At the r²SCAN level, amorphous Si76Zr24 oxide (remark: a learned potential made the glass) shows a static dielectric constant of 6.12.

At the r²SCAN level, amorphous H40Si30N20O10 at 2.362 g/cm³ (remark: a learned potential made the glass) shows a static dielectric constant of 6.28.

According to r²SCAN, amorphous Ge40S50Te10 (remark: a learned potential made the glass) has a static dielectric constant of 12.3.

At the r²SCAN level, amorphous Zn38Ge30W20Ga12 oxide (remark: a learned potential made the glass) shows a static dielectric constant of 10.6.